Computed values

Task: estimate the PBEsol + Boltzmann transport result for Al2CuMg [Cmcm] (remark: the same calculation in r2SCAN missed its lab check).
Answer: phonon-limited resistivity at 373 K (along a) 6.84 μΩ cm, phonon-limited resistivity at 373 K (along b) 10.8 μΩ cm, phonon-limited resistivity at 373 K (along c) 6.15 μΩ cm and phonon-limited resistivity at 373 K (averaged over directions) 7.46 μΩ cm

Task: estimate the RPBE + Boltzmann transport result for Co2HfSi2 [I4/mmm, #139] (remark: the same calculation in r2SCAN missed its lab check).
Answer: phonon-limited resistivity at 373 K (along a) 27.6 μΩ cm, phonon-limited resistivity at 373 K (along c) 11.2 μΩ cm and phonon-limited resistivity at 373 K (averaged over directions) 18.5 μΩ cm

Task: estimate the r²SCAN + Boltzmann transport result for AlB2-type TaB2 (remark: this method missed its lab check).
Answer: phonon-limited resistivity at 373 K (along a) 15.5 μΩ cm, phonon-limited resistivity at 373 K (along c) 15.1 μΩ cm and phonon-limited resistivity at 373 K (averaged over directions) 15.4 μΩ cm

Q: What does r²SCAN with spin–orbit coupling + Boltzmann transport give for Ni2ZrSi2 [I4/mmm, #139] (remark: the same calculation in r2SCAN missed its lab check)?
A: The phonon-limited resistivity at 373 K (along a) is 20.8 μΩ cm, the phonon-limited resistivity at 373 K (along c) is 11.3 μΩ cm and the phonon-limited resistivity at 373 K (averaged over directions) is 16.2 μΩ cm.